slab of AlN(0001) passivated with NH2 on ¾ of its uppermost Al atoms and NH3 on the remaining ¼, at an added HF coverage of 2.0 per nm², A = 1.00 nm² per surface cell by r²SCAN+rVV10 (remark: from a provisional projection; the polar slab has an unscreened field) -> H-N ICOHP (avg.), added H attached to 1 N -8.86 eV, ICOBI bond index of the H–N bonds, averaged over added H with N coordination number 1 0.87